DFT results

We ran r2SCAN on InAs in F-43m (uniaxial tension along [111] superimposed on a constant hydrostatic tensile stress of 2 GPa, other stress components relaxed, stress and strain relative to the hydrostatic state) and found that its true stress σ at a tensile strain of 14.1% is 8.03 GPa, its true stress σ at a tensile strain of 15% is 8.03 GPa, its true stress σ at a tensile strain of 16.2% is 7.73 GPa and its true stress σ at a tensile strain of 17.5% is 7.30 GPa. When substitutionally Ta-doped MgZnO2 (Pmc21, 6.25% of Zn sites, 1.3×10²¹ cm⁻³) (ordered alloy, periodic array of neutral dopants, at the undoped r2SCAN lattice, second-lowest competing form, site symmetry m) is calculated with r2SCAN (remark: not checked against measurements), the energy relative to the preferred form with site symmetry m is 0.22 eV, the mean radius R1 of the first coordination shell of Ta is 1.940 Å, the shortest nearest-neighbour bond length at the tantalum atom is 1.872 Å, the maximum nearest-neighbour distance of Ta is 2.003 Å and the off-centre displacement of tantalum is 0.13 Å. We ran r2SCAN on a Ga atom (bonded to 4 O at 1.81 to 1.91 Å) in amorphous Ga-Zn oxide (Ga:Zn = 1:1) (defect-free, quenched sample 5) (remark: such values missed their lab check; a learned potential made the glass) and found that its ⁷¹Ga quadrupolar coupling constant C_Q is -17.3 MHz and its electric-field-gradient (EFG) asymmetry η is 0.84. We ran optB88-vdW//rev-vdW-DF2 on C2H5/Ir(111) (methylcyclopentadienyl precoverage 1.9 nm⁻²) (A = 1.61 nm²) (remark: the same calculation in rev-vdW-DF2 missed its lab check on clean surfaces) and found that its energy of formation from CH4(g) and H2(g) is 0.76 eV.